{"compound": "Cu2GaBS4", "space_group": "Ama2", "method": "DFT (PBEsol)", "formation enthalpy [eV/atom]": -0.46}